Calculated properties

Q: What does B2GP-PLYP-D3(BJ)//ωB97X-D3(BJ) give for the gas-phase dissociative electron attachment e⁻ + Ga(MeCp) → Ga⁻ + MeCp (remark: not checked against measurements; an atom's spin-orbit lowering may be too small)?
A: The 0 K thermochemical threshold energy is 3.46 eV.

Q: What does B2GP-PLYP-D3(BJ)//ωB97X-D3(BJ) give for the formation of the Ru(NH2)⁺/NH2⁻ ion pair in electron collisions with free Ru(NH2)2 molecules (remark: not checked against measurements; a ground state's spin is unsure)?
A: The 0 K thermochemical threshold energy is 9.78 eV.

Task: estimate the PBE0-D3(BJ)//ωB97X-D3(BJ) result for the DEA reaction of an isolated Fe(C6H6) molecule yielding Fe⁻ and neutral C6H6 (remark: not checked against measurements).
Answer: 0 K thermochemical threshold energy 0.24 eV

Task: estimate the ωB97M-V//ωB97X-D3(BJ) result for the gas-phase dissociative ionization e⁻ + TaCl3(OiPr) → TaCl3⁺ + OiPr + 2 e⁻ (remark: not checked against measurements).
Answer: 0 K thermochemical threshold energy 12.24 eV

Q: What does B2GP-PLYP-D3(BJ)//ωB97X-D3(BJ) give for the gas-phase dissociative ionization e⁻ + AlF(OH)2 → AlF(OH)⁺ + OH + 2 e⁻ (remark: not checked against measurements)?
A: The 0 K thermochemical threshold energy is 13.37 eV.

Task: estimate the PBE0-D3(BJ)//ωB97X-D3(BJ) result for the gas-phase dissociative electron attachment e⁻ + SiMe(OH)3 → Si(OH)3 + CH3⁻ (remark: not checked against measurements).
Answer: 0 K thermochemical threshold energy 4.06 eV

Task: estimate the PBE0-D3(BJ)//ωB97X-D3(BJ) result for the gas-phase dissociative ionization e⁻ + Te(iPr)F → TeF⁺ + iPr + 2 e⁻ (remark: not checked against measurements).
Answer: 0 K thermochemical threshold energy 11.26 eV

Q: What does PBE0-D3(BJ)//ωB97X-D3(BJ) give for e + OsI3 → I + OsI2+ + 2e (dissociative ionization, gas phase) (remark: not checked against measurements)?
A: The 0 K thermochemical threshold energy is 10.66 eV.

Q: What does ωB97M-V//ωB97X-D3(BJ) give for the gas-phase dissociative electron attachment e⁻ + BH(OMe) → B(OMe) + H⁻ (remark: not checked against measurements)?
A: The 0 K thermochemical threshold energy is 1.47 eV.

Q: What does PBE0-D3(BJ)//ωB97X-D3(BJ) give for the reaction CH2NH2(g) + e⁻ → NH2⁻(g) + CH2(g) (parent molecule: aminomethyl radical) (remark: not checked against measurements)?
A: The 0 K thermochemical threshold energy is 3.83 eV.

Task: estimate the PBE0-D3(BJ)//ωB97X-D3(BJ) result for the gas-phase dissociative ionization e⁻ + NbOBr → NbO + Br⁺ + 2 e⁻ (remark: not checked against measurements).
Answer: 0 K thermochemical threshold energy 15.56 eV

Q: What does r2SCAN-D4//ωB97X-D3(BJ) give for the formation of the BH⁺/NH2⁻ ion pair in electron collisions with free BH(NH2) molecules (remark: not checked against measurements)?
A: The 0 K thermochemical threshold energy is 14.24 eV.

Q: What does r2SCAN-D4//ωB97X-D3(BJ) give for e + MoO2ClI → O + MoOClI+ + 2e (dissociative ionization, gas phase) (remark: not checked against measurements)?
A: The 0 K thermochemical threshold energy is 15.01 eV.

Q: What does PBE0-D3(BJ)//ωB97X-D3(BJ) give for dissociative electron attachment to gas-phase PtCl2 yielding Cl⁻ and PtCl (remark: not checked against measurements)?
A: The 0 K thermochemical threshold energy is 0.13 eV.

Q: What does CCSD(T)//ωB97X-D3(BJ) give for the gas-phase dissociative electron attachment e⁻ + BCl(OEt) → B(OEt) + Cl⁻ (remark: not checked against measurements)?
A: The 0 K thermochemical threshold energy is -0.48 eV.

Q: What does B2GP-PLYP-D3(BJ)//ωB97X-D3(BJ) give for electron attachment to an isolated AlCl(NH2) molecule with dissociation into neutral AlCl and the NH2⁻ anion (remark: not checked against measurements)?
A: The 0 K thermochemical threshold energy is 1.85 eV.

Task: estimate the ωB97M-V//ωB97X-D3(BJ) result for the dissociative attachment process e + AlHCl2 → H + AlCl2⁻ in the gas phase (remark: not checked against measurements).
Answer: 0 K thermochemical threshold energy 1.19 eV

Task: estimate the B2GP-PLYP-D3(BJ)//ωB97X-D3(BJ) result for the gas-phase dissociative ionization e⁻ + RuH(CO) → RuH⁺ + CO + 2 e⁻ (remark: not checked against measurements; a ground state's spin is unsure).
Answer: 0 K thermochemical threshold energy 10.56 eV

Task: estimate the r2SCAN-D4//ωB97X-D3(BJ) result for the gas-phase dissociative electron attachment e⁻ + IrCp(CO)(CNMe) → IrCp(CO) + CNMe⁻ (as loosely held pieces) (CNMe: methyl isocyanide) (remark: not checked against measurements; a ground state's spin is unsure).
Answer: 0 K thermochemical threshold energy 3.18 eV

Task: estimate the B2GP-PLYP-D3(BJ)//ωB97X-D3(BJ) result for the gas-phase dissociative ionization e⁻ + InEtCl2 → InCl2 + C2H5⁺ + 2 e⁻ (remark: not checked against measurements).
Answer: 0 K thermochemical threshold energy 10.54 eV

Task: estimate the r2SCAN-D4//ωB97X-D3(BJ) result for the gas-phase dissociative electron attachment e⁻ + GaMe2Br → GaMeBr + CH3⁻ (remark: not checked against measurements).
Answer: 0 K thermochemical threshold energy 3.04 eV

Q: What does CCSD(T)//ωB97X-D3(BJ) give for I⁺ fragment ion production via e⁻ + CoOI → CoO + I⁺ + 2e⁻ in the gas phase (remark: not checked against measurements; includes a large, rough spin-orbit shift)?
A: The 0 K thermochemical threshold energy is 13.01 eV.

Task: estimate the CCSD(T)//ωB97X-D3(BJ) result for the gas-phase dissociative ionization e⁻ + SnHEt2 → SnEt2 + H⁺ + 2 e⁻ (remark: not checked against measurements).
Answer: 0 K thermochemical threshold energy 15.57 eV

Task: estimate the PBE0-D3(BJ)//ωB97X-D3(BJ) result for the ionizing electron–Mn(CO)5 collision producing Mn(CO)4 + CO⁺ + 2e in the gas phase (remark: not checked against measurements; the double hybrid and the other functionals disagree; a ground state's spin is unsure).
Answer: 0 K thermochemical threshold energy 15.82 eV